Computed values

An In atom (bonded to 5 O at 2.09 to 2.22 Å) in non-crystalline In–Ga–Zn oxide with [In]:[Ga]:[Zn] = 2:2:1 (melt-quench model no. 1, without defects) was studied in HSE06 on r2SCAN geometries (remark: such values missed their lab check, which had only other elements; a learned potential made the glass), where its ¹¹⁵In NQCC (C_Q) equals -169 MHz.

Within PBEsol on r2SCAN+rVV10 geometries, perovskite-type SrTiO₃ in which lanthanum replaces 3 of the strontium atoms and aluminum replaces 3 of the titanium atoms in 8 formula units (one quasirandom arrangement, vanishing stress tensor, sp. gr. P1, pseudocubic directions labeled so that a ≤ b ≤ c) (remark: not checked against measurements) is found to have an avg. Sr Born effective charge (BEC, aa component) of 2.59 e, an average Born dynamical charge of Sr along b of 2.54 e, a mean cc component of the Born effective charge tensor of Sr of 2.78 e, an avg. La Born effective charge (BEC, aa component) of 4.20 e, an average Born dynamical charge of La along b of 4.32 e and a mean cc component of the Born effective charge tensor of La of 4.15 e.